the reaction HCOOH* → HCOO* + H* on Rh(111) precovered with 4.0 CH3C per nm² (1.01 nm² cell) was studied in optB88-vdW//rev-vdW-DF2 (remark: the same calculation in rev-vdW-DF2 missed its lab check on clean surfaces' barriers), where its activation energy from the adsorbed reactant equals 0.25 eV, its reverse activation barrier from the separately adsorbed products equals 0.89 eV and its ΔΔE_TS (covered − clean, each vs. gas phase) equals -0.20 eV.

the reaction Ta(HF)(NH)* → Ta(NH)* + HF* on N-terminated ε-TaN(10-11) was studied in r2SCAN+rVV10//rev-vdW-DF2 (remark: the same calculation in rev-vdW-DF2 missed its lab check; the barrier may be far too high, as the path may not begin at the reactant's lowest pose; only an estimate, as no saddle converged; a reactant or product has no intact minimum; further bonds break past the saddle), where its activation energy from the adsorbed reactant equals 0.62 eV.

Within optB88-vdW//rev-vdW-DF2, the reaction SiCl3* → SiCl2* + Cl* on Mo(110) (remark: the same calculation in rev-vdW-DF2 missed its lab check; the saddle is mainly another motion than the bond's breaking) is found to have an activation energy from the adsorbed reactant of 0.02 eV.

Within optB88-vdW//rev-vdW-DF2, the elementary step CH* → C* + H* on RhAl(110) (Al/Rh-terminated) (remark: the same calculation in rev-vdW-DF2 missed its lab check) is found to have an activation energy from the adsorbed reactant of 1.49 eV.

the reaction Al(N(CH3)2)3I* → Al(N(CH3)2)2I* + N(CH3)2* on Al-terminated γ-TiAl(110) was studied in RPBE//rev-vdW-DF2, where its activation energy from the adsorbed reactant equals 0.57 eV.

the reaction BO* → B* + O* on Al-terminated Al3Ta(110) was studied in rev-vdW-DF2 (remark: this method missed its lab check), where its activation energy from the adsorbed reactant equals 1.46 eV.

the reaction Ir(cod)(Cp)* → Ir(cyclo[CCHCHCHCH])(cod)* + H* on Ir(211) (cod: 1,5-cyclooctadiene) was studied in optB88-vdW//rev-vdW-DF2 (remark: the same calculation in rev-vdW-DF2 missed its lab check), where its activation energy from the adsorbed reactant equals 0.76 eV and its E_TS relative to the gas-phase reactant equals -1.48 eV.

the reaction Ru(EtCp)(dmpd)* → Ru(cyclo[C(CHCH3)CHCHCHCH])(dmpd)* + H* on Ru(0001) (dmpd: 2,4-dimethylpentadienyl) was studied in rev-vdW-DF2 (remark: this method missed its lab check; an adsorbed state has a lower form, perhaps behind a barrier), where its activation energy from the adsorbed reactant equals 0.31 eV.